Relaxed structures from a DFT study of these cases:
- B on Si's site with added H near the interface of Si4O5N2 on Si(001)
- B on Si's site near the interface of Si4O5N2 on Si(001)

They can include metastable forms and reference structures, such as a clean host or a free molecule. Learned potentials proposed many of the starting structures, and made any amorphous part.

A periodic cell (BH7N22O54Si153), relaxed in r2SCAN:
237
Lattice="11.5491 0 0 0 11.5491 0 -0.5436 -0.5228 28.8671" pbc="T T T"
O 10.912 7.287 0.166
O 0.401 11.345 0.31
O 3.309 11.318 0.337
Si 10.306 11.411 0.511
Si 9.3 3.837 0.577
O 5.156 6.019 0.602
Si 4.952 11.248 0.637
Si 2.197 3.55 0.656
Si 4.577 7.53 0.663
Si 5.196 3.278 0.829
Si 9.47 7.442 1.011
Si 2.277 7.579 1.027
Si 1.85 11.344 1.133
Si 9.566 1.784 1.822
O 5.565 8.068 1.843
Si 5.475 5.228 2.047
Si 1.797 5.515 2.033
Si 9.557 9.572 1.972
Si 5.492 1.455 2.144
Si 1.841 1.822 2.242
Si 9.381 5.51 2.237
Si 5.542 9.658 2.297
Si 1.822 9.415 2.39
Si 7.591 1.715 3.279
Si 11.357 1.853 3.425
Si 11.405 5.549 3.441
Si 7.395 5.593 3.432
Si 7.623 9.644 3.405
Si 3.654 5.551 3.517
Si 11.342 9.445 3.527
Si 3.703 1.719 3.64
Si 3.695 9.558 3.749
Si 7.505 7.599 4.721
Si 7.59 -0.074 4.834
Si 7.508 3.642 4.758
Si 11.359 7.489 4.828
Si 11.367 11.439 4.796
Si 3.706 3.678 4.931
Si 11.38 3.695 4.879
Si 3.704 7.505 4.886
Si 3.648 11.44 5.061
Si 5.652 3.664 6.234
Si 9.424 3.691 6.2
Si 1.742 7.526 6.2
Si 5.646 7.548 6.199
Si 9.413 7.522 6.158
Si 5.664 11.418 6.234
Si 9.485 11.433 6.212
Si 1.751 3.675 6.252
Si 1.674 11.426 6.265
Si 1.718 9.468 7.549
Si 9.454 9.468 7.532
Si 1.732 1.771 7.626
Si 5.635 1.756 7.61
Si 9.465 1.773 7.605
Si 1.753 5.622 7.593
Si 5.657 5.621 7.57
Si 9.428 5.628 7.578
Si 5.624 9.474 7.566
Si 3.688 1.74 8.934
Si 3.706 5.628 8.931
Si 3.657 9.488 8.887
Si 7.544 9.481 8.928
Si 11.371 9.477 8.924
Si 7.538 1.738 8.973
Si -0.164 1.758 8.989
Si 7.533 5.631 8.982
Si 11.375 5.638 8.96
Si 3.672 -0.176 10.302
Si -0.163 3.687 10.308
Si 3.692 3.667 10.268
Si 7.523 3.669 10.294
Si -0.134 7.599 10.317
Si 3.672 7.589 10.272
Si 7.53 7.59 10.318
Si -0.14 -0.185 10.352
Si 7.521 -0.183 10.357
Si 9.445 3.648 11.626
Si 1.782 3.655 11.647
Si 5.597 3.67 11.646
Si 9.482 7.615 11.64
Si 9.472 -0.162 11.695
Si 1.793 7.597 11.716
Si 5.575 7.674 11.65
Si 1.805 11.319 11.74
Si 5.557 11.327 11.708
Si 9.492 5.62 12.847
Si 5.538 5.687 12.85
Si 1.752 1.735 13.049
Si 5.56 1.724 13.021
Si 1.78 5.588 12.965
Si 9.442 1.763 13.06
Si 9.482 9.498 13.091
Si 2.038 9.457 13.228
Si 5.464 9.494 13.229
Si 7.523 5.785 14.036
Si -0.195 5.457 14.245
Si 3.706 5.693 14.321
Si -0.176 1.739 14.434
Si 7.478 1.731 14.388
Si 3.66 1.762 14.448
Si -0.064 9.411 14.382
B 3.772 9.417 14.474
Si 7.539 9.612 14.498
Si 7.326 3.874 15.28
Si -0.107 7.375 15.539
Si 3.959 11.184 15.521
Si 7.54 7.551 15.595
Si 3.628 3.796 15.75
Si 3.763 7.656 15.72
Si -0.239 -0.227 15.77
Si -0.25 3.64 15.835
Si 7.64 -0.029 16.045
Si 9.069 3.865 16.734
H 2.773 10.788 16.654
Si 5.619 4.476 16.793
Si 9.498 7.088 16.772
H 2.155 1.52 16.94
Si 5.742 6.845 16.914
Si 1.76 6.948 16.88
Si 1.583 0.157 17.123
Si 1.732 4.404 17.055
Si 5.605 -0.083 17.277
N 9.285 5.43 17.408
Si 9.663 -0.037 17.483
O 8.303 2.751 17.755
O 1.401 7.877 18.209
O 5.349 10.098 18.206
O 6.041 3.954 18.333
N 5.625 1.331 18.375
N 9.778 7.633 18.419
O 10.251 1.117 18.535
O 1.963 3.694 18.535
O 6.257 6.992 18.485
O 9.48 10.236 18.47
Si 6.892 2.589 18.567
Si 9.69 6.003 18.944
Si 1.821 -0.056 19.437
Si 9.376 8.93 19.423
O 11.117 5.427 19.46
N 3.541 -0.108 19.579
O 3.411 8.664 19.593
Si 4.421 9.933 19.552
Si 1.802 8.369 19.688
Si 4.529 1.318 19.756
Si 7.114 7.058 19.863
Si 10.849 1.322 20.05
N 1.032 1.491 19.973
Si 1.918 3.047 20.024
N 7.784 8.66 20.003
O 7.393 2.289 20.068
N 8.467 5.922 20.115
N 1.175 9.982 20.09
N 3.478 2.517 20.552
O 1.339 7.096 20.665
O 7.564 -0.312 20.8
Si 0.428 5.697 20.814
O 10.349 9.021 20.776
O 5.405 9.718 20.815
O 10.593 -0.009 20.92
O 10.128 2.502 20.899
H 6.125 6.829 20.918
O 1.322 4.297 20.97
Si 7.012 9.737 21.067
Si 7.042 1.174 21.21
Si -0.128 10.183 21.204
N 5.359 1.143 21.306
Si 8.997 5.65 21.724
N 10.736 5.869 22.028
H 2.897 0.512 22.068
Si 3.882 1.599 22.054
O 8.607 4.16 22.222
Si 9.232 2.676 22.267
O 7.971 1.659 22.44
O 8.085 6.698 22.555
O 7.312 9.27 22.602
O 0.513 10.372 22.69
Si 7.222 7.819 23.323
O 5.633 7.435 23.372
O 3.959 2.029 23.626
O 10.151 2.443 23.566
H 1.235 4.715 23.743
Si 10.951 6.164 23.719
O 10.799 7.75 24.072
Si 0.999 10.896 24.176
H 7.065 4.388 24.335
N 0.852 5.462 24.309
O 3.223 8.098 24.343
O 2.51 -0.064 24.362
O 9.637 5.538 24.458
O 0.052 0.567 24.636
Si 4.702 7.516 24.695
Si 3.585 1.038 24.908
Si 10.476 1.675 24.949
N 7.83 7.752 24.924
N 0.874 9.49 25.138
N 7.103 4.955 25.171
Si 8.378 6.088 25.323
Si 10.901 8.757 25.349
O 4.912 0.266 25.422
O 4.596 6.03 25.377
O 9.786 9.92 25.435
O 9.202 0.925 25.611
Si 2.193 8.506 25.552
N 5.374 8.621 25.831
O 10.991 2.796 25.979
Si 1.344 5.549 25.966
Si 7.055 8.832 26.044
N 7.27 10.554 26.031
O 3.033 1.96 26.118
Si 5.728 5.147 26.172
O 1.804 7.078 26.216
Si 8.897 11.017 26.253
O 2.474 4.471 26.394
Si 5.928 -0.08 26.66
O 10.876 7.915 26.723
O 2.955 9.381 26.665
N 5.096 3.674 26.797
N 8.866 6.155 26.947
Si 3.402 3.288 27.014
N 0.002 5.257 27.011
Si 4.45 9.102 27.184
O 6.486 1.301 27.301
Si -0.397 3.618 27.355
O 6.29 6.036 27.421
Si 10.455 6.51 27.429
O 7.453 8.381 27.56
O 9.229 11.009 27.844
Si 6.079 2.755 27.933
N 5.098 10.54 27.889
Si 7.624 6.794 27.956
O 0.724 2.83 28.199
O 4.372 7.886 28.229
O 9.892 3.598 28.333
O 7.435 3.444 28.482
H 1.214 7.297 28.538
N 3.191 2.98 28.729

A periodic cell (BH7N22O54Si153), relaxed in r2SCAN:
237
Lattice="11.5491 0 0 0 11.5491 0 -0.5436 -0.5228 28.8671" pbc="T T T"
O 10.912 7.292 0.159
O 3.31 11.328 0.329
O 0.403 11.354 0.302
Si 10.308 11.419 0.502
Si 9.3 3.843 0.57
O 5.159 6.025 0.596
Si 4.954 11.254 0.629
Si 2.197 3.558 0.654
Si 4.58 7.536 0.656
Si 5.196 3.284 0.826
Si 9.47 7.449 1.004
Si 2.28 7.587 1.019
Si 1.852 11.354 1.126
Si 9.568 1.791 1.815
O 5.567 8.075 1.837
Si 5.478 5.235 2.042
Si 1.799 5.525 2.028
Si 9.56 9.58 1.963
Si 5.494 1.461 2.139
Si 1.844 1.83 2.238
Si 9.384 5.517 2.23
Si 5.545 9.665 2.289
Si 1.825 9.423 2.381
Si 7.594 1.724 3.272
Si 11.359 1.863 3.419
Si 7.399 5.603 3.426
Si 11.408 5.56 3.434
Si 7.626 9.654 3.396
Si 3.657 5.561 3.511
Si 11.346 9.455 3.517
Si 3.706 1.728 3.635
Si 3.698 9.567 3.741
Si 7.51 7.611 4.713
Si 7.595 -0.064 4.826
Si 7.513 3.652 4.751
Si 11.364 7.501 4.819
Si 11.372 11.449 4.787
Si 3.711 3.689 4.924
Si 11.384 3.706 4.872
Si 3.709 7.515 4.879
Si 3.653 11.449 5.054
Si 9.419 7.536 6.15
Si 9.491 -0.105 6.202
Si 1.756 3.688 6.245
Si 5.657 3.676 6.227
Si 9.429 3.704 6.193
Si 1.746 7.539 6.192
Si 5.651 7.56 6.191
Si 5.669 11.428 6.226
Si 1.679 -0.112 6.256
Si 1.723 9.48 7.542
Si 9.46 9.483 7.525
Si 1.738 1.782 7.615
Si 5.64 1.767 7.601
Si 9.474 1.784 7.594
Si 1.759 5.635 7.586
Si 5.663 5.633 7.563
Si 9.435 5.644 7.569
Si 5.629 9.486 7.56
Si 3.692 1.754 8.924
Si 3.712 5.644 8.923
Si 3.662 9.504 8.88
Si 7.55 9.496 8.921
Si 11.376 9.494 8.918
Si 7.548 1.749 8.959
Si -0.155 1.77 8.98
Si 7.542 5.648 8.973
Si -0.168 5.652 8.952
Si -0.132 -0.169 10.348
Si 3.673 -0.159 10.295
Si 7.526 -0.168 10.35
Si -0.152 3.7 10.298
Si 3.698 3.682 10.257
Si 7.539 3.681 10.275
Si -0.132 7.614 10.307
Si 3.679 7.605 10.265
Si 7.534 7.606 10.311
Si 9.456 3.643 11.614
Si 1.791 3.664 11.641
Si 5.614 3.676 11.618
Si 9.487 7.627 11.636
Si 5.58 7.715 11.647
Si 1.811 -0.205 11.742
Si 5.559 -0.179 11.697
Si 9.477 -0.15 11.687
Si 1.796 7.624 11.704
Si 9.507 5.618 12.826
Si 5.564 5.699 12.803
Si 1.781 5.612 12.944
Si 5.56 1.761 13.021
Si 1.773 1.759 13.061
Si 9.451 1.766 13.062
Si 9.486 9.51 13.086
Si 2.04 9.475 13.226
Si 5.468 9.547 13.223
Si 7.534 5.775 14.011
Si -0.188 5.439 14.238
Si 3.731 5.705 14.27
Si -0.165 1.702 14.433
Si 7.481 1.729 14.384
Si -0.063 9.465 14.384
Si 3.682 1.768 14.462
B 3.773 9.524 14.473
Si 7.542 9.65 14.49
Si 7.314 3.877 15.271
Si -0.186 7.394 15.481
Si 7.557 7.563 15.539
Si 4.024 7.748 15.508
Si 3.618 3.833 15.732
Si 3.757 11.249 15.684
Si -0.166 -0.223 15.829
Si -0.283 3.605 15.819
Si 7.622 -0.016 16.059
H 2.805 7.389 16.525
Si 9.046 3.86 16.736
Si 5.61 4.482 16.792
Si 9.462 7.081 16.768
Si 5.813 6.843 16.898
Si 1.818 0.106 16.986
H 1.9 1.606 17.023
Si 1.397 6.784 17.035
Si 1.686 4.31 17.058
Si 5.551 -0.069 17.266
N 9.288 5.425 17.407
Si 9.674 -0.037 17.471
O 8.278 2.757 17.756
O 5.355 10.094 18.2
O 6.028 3.963 18.329
O 1.277 7.814 18.285
N 5.612 1.336 18.39
N 9.755 7.634 18.404
O 10.219 1.125 18.531
O 1.978 3.686 18.547
O 6.299 7.01 18.464
O 9.478 10.235 18.462
Si 6.87 2.589 18.576
Si 9.692 6.006 18.943
Si 1.838 -0.078 19.338
Si 9.379 8.937 19.419
O 11.137 5.461 19.451
O 3.388 8.648 19.522
Si 4.415 9.92 19.534
N 3.55 -0.125 19.612
Si 1.787 8.364 19.723
Si 4.525 1.302 19.775
N 1.034 1.464 19.93
Si 7.13 7.062 19.863
Si 10.855 1.314 20.028
Si 1.91 3.012 20.028
N 7.794 8.659 20.012
O 7.382 2.301 20.077
N 8.475 5.918 20.114
N 1.178 9.979 20.069
N 3.471 2.505 20.565
O 1.362 7.083 20.713
O 7.542 -0.317 20.79
Si 0.435 5.687 20.827
O 10.365 9.016 20.761
O 5.393 9.672 20.799
O 10.587 -0.012 20.906
O 10.146 2.499 20.89
H 6.122 6.818 20.895
O 1.305 4.272 20.965
Si 6.998 9.732 21.063
Si 7.038 1.173 21.213
Si -0.117 10.192 21.187
N 5.359 1.141 21.327
Si 8.996 5.641 21.726
N 10.734 5.859 22.028
H 2.896 0.503 22.085
Si 3.875 1.593 22.065
O 8.608 4.149 22.214
Si 9.245 2.667 22.254
O 7.991 1.643 22.431
O 8.08 6.692 22.548
O 7.3 9.268 22.599
O 0.523 10.375 22.676
Si 7.217 7.815 23.317
O 5.63 7.426 23.367
O 3.95 2.036 23.635
O 10.161 2.448 23.558
Si 10.949 6.16 23.718
H 1.211 4.689 23.754
O 10.797 7.746 24.067
Si 1.002 10.895 24.165
H 7.065 4.383 24.336
N 0.852 5.458 24.304
O 3.222 8.098 24.336
O 2.511 -0.067 24.369
O 9.632 5.535 24.452
O 0.053 0.565 24.625
Si 4.7 7.516 24.69
Si 3.582 1.04 24.912
Si 10.481 1.676 24.94
N 7.828 7.752 24.918
N 0.873 9.489 25.127
N 7.1 4.956 25.168
Si 8.375 6.088 25.319
Si 10.9 8.757 25.341
O 4.914 0.271 25.42
O 4.592 6.032 25.377
O 9.785 9.92 25.427
Si 2.192 8.507 25.544
O 9.205 0.928 25.602
N 5.373 8.624 25.822
O 10.999 2.795 25.973
Si 1.343 5.55 25.961
Si 7.055 8.836 26.035
N 7.271 10.558 26.025
O 3.03 1.956 26.127
Si 5.726 5.149 26.169
O 1.802 7.079 26.207
Si 8.899 11.021 26.244
O 2.472 4.471 26.39
Si 5.93 -0.076 26.655
O 10.876 7.917 26.717
O 2.954 9.381 26.658
N 5.094 3.676 26.794
N 8.865 6.158 26.942
Si 3.4 3.29 27.013
N 0.001 5.258 27.007
Si 4.45 9.106 27.176
O 6.488 1.304 27.3
Si -0.397 3.619 27.349
O 6.29 6.039 27.416
Si 10.455 6.513 27.423
O 7.453 8.385 27.552
O 9.232 11.014 27.835
Si 6.078 2.758 27.929
Si 7.623 6.799 27.95
N 5.098 10.543 27.882
O 0.723 2.834 28.199
O 4.374 7.891 28.222
O 9.887 3.597 28.32
O 7.432 3.451 28.48
H 1.215 7.304 28.53
N 3.19 2.988 28.728

A periodic cell (BH7N22O54Si153, charge -1, net moment 1 μB), relaxed in r2SCAN:
237
Lattice="11.5491 0 0 0 11.5491 0 -0.5436 -0.5228 28.8671" pbc="T T T"
O 10.905 7.282 0.15
O 0.394 11.335 0.29
O 3.3 11.308 0.317
Si 10.299 11.409 0.493
Si 9.295 3.833 0.561
O 5.155 6.013 0.588
Si 4.572 7.522 0.647
Si 4.943 11.242 0.624
Si 2.191 3.552 0.656
Si 5.189 3.275 0.823
Si 9.463 7.436 0.997
Si 2.272 7.569 1.013
Si 1.842 11.336 1.115
Si 9.559 1.776 1.805
O 5.558 8.062 1.825
Si 5.473 5.223 2.037
Si 1.79 5.51 2.029
Si 9.549 9.567 1.955
Si 5.482 1.445 2.128
Si 1.835 1.812 2.227
Si 9.377 5.503 2.222
Si 5.534 9.651 2.284
Si 1.815 9.407 2.373
Si 7.581 1.701 3.258
Si 11.351 1.838 3.408
Si 11.397 5.538 3.432
Si 7.392 5.583 3.419
Si 7.615 9.633 3.389
Si 3.65 5.541 3.507
Si 11.335 9.434 3.51
Si 3.694 1.704 3.627
Si 3.687 9.545 3.735
Si 7.498 3.624 4.736
Si 7.498 7.589 4.707
Si 7.582 -0.086 4.817
Si 11.352 7.48 4.815
Si 11.361 11.425 4.782
Si 3.698 3.663 4.916
Si 11.373 3.677 4.861
Si 3.697 7.493 4.876
Si 3.64 11.426 5.049
Si 9.405 7.509 6.143
Si 5.645 3.645 6.217
Si 1.742 3.656 6.237
Si 9.412 3.664 6.175
Si 1.733 7.512 6.189
Si 5.64 7.534 6.187
Si 5.657 11.401 6.221
Si 9.476 11.416 6.194
Si 1.667 11.41 6.254
Si 9.418 5.6 7.539
Si 1.71 9.451 7.541
Si 9.443 9.456 7.518
Si 5.627 1.739 7.598
Si 1.723 1.754 7.615
Si 9.455 1.752 7.591
Si 1.742 5.602 7.576
Si 5.65 5.6 7.551
Si 5.616 9.459 7.557
Si 3.68 1.721 8.923
Si 3.697 5.604 8.91
Si 7.535 5.606 8.948
Si 11.35 5.604 8.924
Si 3.649 9.469 8.88
Si 7.536 9.466 8.918
Si 11.357 9.46 8.911
Si 7.53 1.716 8.962
Si 11.373 1.734 8.977
Si 3.687 3.648 10.257
Si -0.173 3.666 10.291
Si 7.527 3.654 10.272
Si -0.174 7.558 10.273
Si 3.66 7.558 10.252
Si 7.527 7.558 10.284
Si -0.148 11.344 10.35
Si 3.661 11.357 10.295
Si 7.504 11.347 10.357
Si 1.77 3.62 11.629
Si 9.441 3.626 11.619
Si 5.606 3.652 11.622
Si 5.579 7.641 11.613
Si 9.46 7.597 11.629
Si 9.459 -0.178 11.691
Si 1.746 7.536 11.65
Si 1.798 11.292 11.737
Si 5.536 11.308 11.713
Si 9.484 5.6 12.839
Si 5.539 5.665 12.831
Si 1.761 5.556 12.941
Si 5.571 1.725 13.007
Si 1.754 1.716 13.051
Si 9.449 1.744 13.062
Si 1.976 9.362 13.147
Si 9.447 9.482 13.088
Si 5.431 9.434 13.187
Si 7.517 5.764 14.035
Si -0.204 5.428 14.241
Si 3.696 5.678 14.288
B 3.701 9.167 14.295
Si -0.173 1.696 14.446
Si 7.48 1.723 14.386
Si 3.686 1.877 14.417
Si -0.091 9.394 14.361
Si 7.492 9.614 14.492
H 3.693 10.258 15.023
Si 7.335 3.858 15.297
Si -0.11 7.359 15.516
Si 7.535 7.55 15.574
Si 3.625 3.837 15.737
Si 3.738 7.594 15.675
Si -0.171 -0.273 15.793
Si -0.243 3.615 15.839
Si 3.742 0.186 15.98
Si 7.618 -0.02 16.051
Si 9.497 7.097 16.75
Si 9.082 3.866 16.753
Si 5.627 4.48 16.8
Si 5.742 6.848 16.892
Si 1.752 6.929 16.863
Si 1.702 0.266 17.051
H 1.475 1.748 17.064
Si 1.73 4.409 17.056
Si 5.607 0.02 17.349
N 9.29 5.445 17.397
Si 9.693 -0.03 17.459
O 8.325 2.799 17.827
O 1.422 7.878 18.186
O 5.373 10.161 18.231
O 6.051 3.997 18.356
N 9.772 7.654 18.398
O 10.263 1.125 18.524
N 5.703 1.376 18.501
O 6.26 7.034 18.465
O 9.475 10.26 18.466
Si 6.92 2.654 18.649
O 2 3.748 18.554
Si 9.693 6.027 18.928
Si 1.852 -0.015 19.366
Si 9.386 8.953 19.407
O 11.12 5.455 19.45
N 3.566 -0.07 19.642
O 3.426 8.698 19.579
Si 4.434 9.974 19.564
Si 1.816 8.401 19.655
Si 4.554 1.351 19.821
Si 7.116 7.094 19.842
Si 10.874 1.342 20.03
N 1.051 1.523 19.972
Si 1.93 3.073 20.03
N 7.796 8.691 20.004
N 1.187 10.014 20.036
N 8.468 5.949 20.101
O 7.404 2.391 20.168
N 3.49 2.559 20.591
O 1.344 7.131 20.647
O 7.558 -0.267 20.818
Si 0.438 5.73 20.798
O 10.37 9.041 20.753
O 5.416 9.734 20.828
O 10.614 0.015 20.913
O 10.143 2.516 20.889
H 6.13 6.859 20.899
O 1.325 4.33 20.974
Si 7.022 9.772 21.066
Si -0.099 10.207 21.164
Si 7.047 1.219 21.258
N 5.367 1.186 21.385
Si 9.001 5.668 21.704
N 10.738 5.895 22.012
H 2.887 0.56 22.103
Si 3.873 1.644 22.092
O 8.627 4.178 22.214
Si 9.255 2.693 22.257
O 8.006 1.669 22.483
O 8.087 6.705 22.55
O 7.326 9.289 22.601
O 0.544 10.369 22.66
Si 7.226 7.833 23.306
O 5.636 7.447 23.358
O 10.184 2.475 23.556
O 3.933 2.072 23.669
H 1.248 4.741 23.711
Si 10.948 6.172 23.701
O 10.792 7.755 24.064
Si 1.004 10.893 24.149
H 7.064 4.393 24.317
N 0.848 5.465 24.293
O 3.221 8.098 24.329
O 2.51 -0.062 24.371
O 9.64 5.544 24.45
O 0.046 0.558 24.607
Si 4.703 7.52 24.678
Si 3.572 1.046 24.922
Si 10.485 1.679 24.926
N 7.827 7.757 24.913
N 0.872 9.491 25.121
N 7.102 4.956 25.156
Si 8.375 6.093 25.305
Si 10.899 8.762 25.337
O 4.907 0.273 25.421
O 4.595 6.032 25.358
O 9.783 9.923 25.425
Si 2.189 8.505 25.536
O 9.204 0.931 25.584
N 5.371 8.622 25.819
Si 1.338 5.548 25.948
O 11.007 2.781 25.974
Si 7.053 8.836 26.031
N 7.266 10.559 26.02
O 3.02 1.946 26.149
Si 5.725 5.146 26.155
O 1.8 7.077 26.201
Si 8.895 11.027 26.233
O 2.468 4.47 26.38
Si 5.923 -0.08 26.653
O 10.873 7.918 26.712
O 2.951 9.377 26.652
N 5.088 3.676 26.787
N 8.86 6.159 26.931
Si 3.393 3.291 27.014
N -0.005 5.256 26.994
Si 4.446 9.098 27.172
O 6.481 1.3 27.298
Si -0.399 3.616 27.343
O 6.286 6.037 27.404
Si 10.45 6.511 27.413
O 7.448 8.383 27.548
O 9.226 11.021 27.824
Si 6.07 2.755 27.925
Si 7.619 6.795 27.941
N 5.094 10.534 27.878
O 0.718 2.837 28.198
O 4.364 7.878 28.212
O 9.88 3.593 28.308
O 7.426 3.446 28.471
H 1.209 7.284 28.523
N 3.184 2.991 28.728

A periodic cell (BH7N22O54Si153, charge -1, net moment 1 μB), relaxed in r2SCAN:
237
Lattice="11.5491 0 0 0 11.5491 0 -0.5436 -0.5228 28.8671" pbc="T T T"
O 10.917 7.294 0.159
O 3.306 11.332 0.316
O 0.402 11.356 0.292
Si 10.307 11.421 0.501
Si 2.2 3.558 0.649
Si 9.303 3.841 0.569
O 5.154 6.027 0.592
Si 4.948 11.257 0.625
Si 4.575 7.537 0.652
Si 5.199 3.285 0.824
Si 9.475 7.449 1.007
Si 2.276 7.587 1.017
Si 1.85 11.356 1.119
Si 9.564 1.79 1.814
O 5.563 8.081 1.827
Si 5.474 5.237 2.04
Si 1.795 5.523 2.023
Si 9.556 9.583 1.961
Si 5.49 1.461 2.135
Si 1.839 1.832 2.232
Si 9.381 5.516 2.228
Si 5.538 9.67 2.285
Si 1.822 9.427 2.376
Si 7.588 1.728 3.269
Si 11.356 1.863 3.417
Si 7.393 5.607 3.422
Si 11.404 5.56 3.433
Si 7.619 9.659 3.389
Si 3.652 5.562 3.508
Si 11.344 9.46 3.514
Si 3.7 1.731 3.632
Si 3.692 9.571 3.738
Si 7.501 3.655 4.75
Si 7.5 7.618 4.707
Si 7.588 -0.062 4.824
Si 11.357 7.505 4.814
Si 11.367 11.451 4.789
Si 3.701 3.69 4.924
Si 11.375 3.706 4.871
Si 3.699 7.519 4.877
Si 3.645 11.453 5.053
Si 9.408 7.547 6.139
Si 9.482 -0.102 6.202
Si 1.745 3.688 6.247
Si 5.645 3.679 6.229
Si 9.415 3.706 6.191
Si 1.735 7.543 6.192
Si 5.642 7.565 6.189
Si 5.661 11.431 6.228
Si 1.672 -0.11 6.26
Si 1.713 9.482 7.546
Si 9.447 9.487 7.525
Si 1.726 1.784 7.622
Si 5.628 1.77 7.604
Si 9.458 1.786 7.596
Si 1.744 5.638 7.583
Si 5.649 5.638 7.561
Si 9.422 5.657 7.55
Si 5.617 9.49 7.562
Si 3.681 1.753 8.931
Si 3.697 5.649 8.922
Si 11.356 5.663 8.935
Si 3.65 9.503 8.887
Si 7.538 9.502 8.924
Si 11.363 9.497 8.92
Si 7.533 1.749 8.964
Si 11.375 1.772 8.982
Si 7.536 5.661 8.958
Si 3.661 -0.162 10.306
Si -0.184 3.717 10.28
Si 3.686 3.687 10.255
Si 7.54 3.698 10.258
Si -0.148 7.614 10.307
Si 3.661 7.604 10.275
Si 7.519 7.609 10.311
Si -0.149 -0.167 10.355
Si 7.503 -0.169 10.364
Si 1.758 3.686 11.61
Si 5.617 3.712 11.598
Si 9.44 3.655 11.624
Si 9.469 7.628 11.634
Si 5.536 -0.212 11.725
Si 9.458 -0.152 11.697
Si 1.773 7.616 11.71
Si 5.566 7.71 11.652
Si 1.797 11.323 11.749
Si 9.486 5.631 12.841
Si 5.541 5.709 12.828
Si 1.7 1.778 13
Si 5.595 1.785 12.961
Si 1.763 5.604 12.952
Si 9.44 1.766 13.071
Si 9.46 9.505 13.092
Si 2.013 9.453 13.244
Si 5.423 9.508 13.262
Si 7.515 5.797 14.032
Si 3.654 2.093 14.228
Si -0.205 5.464 14.246
Si 3.705 5.724 14.291
Si 7.466 1.734 14.395
Si -0.095 9.431 14.388
Si -0.176 1.719 14.457
B 3.734 9.366 14.496
Si 7.515 9.62 14.498
H 3.765 0.725 15.095
Si 7.317 3.883 15.272
Si -0.124 7.386 15.535
Si 7.527 7.558 15.595
Si 3.608 3.88 15.74
Si 3.736 7.637 15.719
Si -0.17 -0.237 15.818
Si -0.262 3.636 15.828
Si 3.744 10.831 15.902
Si 7.617 -0.039 16.051
Si 9.058 3.866 16.728
Si 5.619 4.485 16.786
Si 9.485 7.09 16.768
H 2.101 1.489 16.943
Si 5.734 6.849 16.917
Si 1.739 6.938 16.874
Si 1.811 0.012 17.008
Si 1.7 4.415 17.047
Si 5.594 -0.158 17.332
N 9.275 5.43 17.405
Si 9.674 -0.049 17.467
O 8.286 2.751 17.744
O 1.418 7.856 18.217
O 6.02 3.934 18.323
N 5.618 1.308 18.379
N 9.767 7.631 18.42
O 5.464 10.067 18.356
O 10.219 1.114 18.528
O 1.976 3.709 18.521
O 6.26 6.988 18.489
O 9.463 10.232 18.47
Si 6.877 2.571 18.555
Si 9.686 6.001 18.938
Si 1.844 -0.089 19.345
Si 9.371 8.931 19.425
O 11.112 5.423 19.454
N 3.56 -0.138 19.626
O 3.429 8.639 19.636
Si 4.443 9.91 19.632
Si 1.815 8.356 19.691
Si 4.53 1.297 19.761
N 1.044 1.469 19.913
Si 7.114 7.054 19.866
Si 10.866 1.312 20.017
Si 1.917 3.024 19.993
N 7.784 8.651 20.026
O 7.391 2.281 20.058
N 8.467 5.916 20.115
N 1.181 9.967 20.062
N 3.477 2.508 20.541
O 1.343 7.078 20.668
O 7.555 -0.322 20.809
Si 0.434 5.679 20.803
O 10.353 9.023 20.773
O 10.609 -0.009 20.907
O 10.152 2.494 20.883
H 6.129 6.814 20.923
O 5.4 9.685 20.921
O 1.316 4.272 20.952
Si 7.017 9.727 21.096
Si 7.043 1.171 21.206
Si -0.11 10.184 21.179
N 5.363 1.149 21.319
Si 9.004 5.637 21.716
Si 3.876 1.603 22.047
N 10.742 5.856 22.022
H 2.889 0.52 22.076
Si 9.252 2.663 22.244
O 8.621 4.146 22.214
O 7.989 1.651 22.426
O 8.097 6.677 22.566
O 7.361 9.266 22.627
O 0.529 10.37 22.673
Si 7.243 7.81 23.326
O 5.651 7.436 23.368
O 10.168 2.436 23.55
O 3.954 2.039 23.623
H 1.26 4.731 23.726
Si 10.956 6.157 23.709
O 10.798 7.744 24.061
Si 1.008 10.891 24.158
H 7.08 4.376 24.337
N 0.859 5.46 24.302
O 3.233 8.093 24.332
O 2.518 -0.068 24.361
O 9.651 5.53 24.464
O 0.061 0.559 24.629
Si 4.714 7.517 24.686
Si 3.588 1.041 24.899
Si 10.486 1.671 24.934
N 7.84 7.742 24.931
N 0.879 9.483 25.121
N 7.113 4.947 25.169
Si 8.389 6.08 25.324
Si 10.906 8.753 25.335
O 4.92 0.271 25.41
O 4.607 6.029 25.367
O 9.792 9.916 25.428
Si 2.199 8.503 25.538
O 9.209 0.923 25.594
N 5.381 8.622 25.823
O 10.996 2.793 25.969
Si 1.349 5.548 25.957
Si 7.062 8.83 26.039
N 7.275 10.553 26.023
O 3.038 1.957 26.115
Si 5.736 5.145 26.165
O 1.812 7.076 26.207
Si 8.903 11.018 26.241
O 2.48 4.47 26.383
Si 5.932 -0.079 26.65
O 2.96 9.383 26.648
O 10.881 7.911 26.711
N 5.1 3.674 26.789
N 8.872 6.151 26.949
Si 3.406 3.288 27.007
N 0.007 5.256 27.003
Si 4.453 9.104 27.173
O 6.49 1.301 27.293
Si -0.393 3.616 27.345
O 6.296 6.037 27.413
Si 10.461 6.51 27.424
O 7.457 8.382 27.556
O 9.232 11.016 27.832
Si 6.082 2.755 27.927
N 5.099 10.543 27.877
Si 7.629 6.795 27.954
O 0.732 2.832 28.186
O 4.37 7.886 28.213
O 9.896 3.594 28.322
O 7.44 3.447 28.467
H 1.215 7.307 28.527
N 3.195 2.986 28.721
